DFT results

With HSE06, we obtain for a substitutional tellurium impurity at the antimony site (Te<sub>Sb</sub>) in monoclinic BiSb<sub>3</sub>Se<sub>6</sub> (P2<sub>1</sub>/m) (2e Wyckoff site, (x, y, z) = (0.35, 0.25, 0.93)) a (1−/1+) charge transition level above the VBM of 0.55 eV and a (1−/1+) charge transition level below the CBM of 0.28 eV.